| Crystal | Symmetry | Case | Method | Remark | Result |
|---|---|---|---|---|---|
| hydrolytic cleavage of the silicon–oxygen bond of the SiO2 model compound Si(OH)F2-OSi(OH)3 facilitated by aqueous NH3 | - | associative attack at 1 molar etchant, with 3 more water molecules included explicitly | r²SCAN-D4/SMD//B3LYP-D4 | this method missed its lab check; the change with temperature is unreliable | log10 k (Eyring, per bond, k in s⁻¹, 80 °C, 1 M etchant) 5.6 |
| monoclinic HfO2 | P21/c | F on O's site next to Sr on Hf's site, charge 0, spin 1/2, on the O site with 3 Hf at a mean 2.08 Å, about C1 symmetry, nucleus: F with 2 Hf at 2.07 to 2.20 Å and 1 Sr at 2.30 Å, part of the defect, 3.09 Å from the atom with the most spin | PBEsol on HSE06 geometries | this charge is never the stable one; in a test radical the isotropic part was over 25% off the all-electron value | isotropic ¹⁹F hyperfine coupling constant -0.78 MHz; anisotropic ¹⁹F hyperfine constant b (A∥ = a + 2b) 1.79 MHz |